Calculated properties

[rev-vdW-DF2] CHCHCHCHC adsorbed on Si-terminated Mo5Si3(110): shortest bond from adsorbate C to surface Si = 1.88 Å, shortest bond from adsorbate C to surface Mo = 2.11 Å, longest C-C bond length within the adsorbate = 1.54 Å, longest C-H bond length within the adsorbate = 1.10 Å
[rev-vdW-DF2] CHC adsorbed on Ru/Si-terminated CsCl-type RuSi(110) precovered with 9.3 SiCl per nm², 0.97 nm² surface supercell (remark: the surface itself rearranges; the layer rearranges into a lower form than its reference): shortest bond from adsorbate C to surface Si = 1.81 Å, shortest bond from adsorbate C to surface Ru = 2.05 Å, C-C bond length within the adsorbate = 1.42 Å, C-H bond length within the adsorbate = 1.09 Å
[rev-vdW-DF2] CH adsorbed on Si-terminated tetragonal WSi2(112) precovered with 4.8 Cl per nm², 1.24 nm² cell: shortest bond from adsorbate C to surface Si = 1.81 Å, shortest bond from adsorbate C to surface W = 2.29 Å, C-H bond length within the adsorbate = 1.10 Å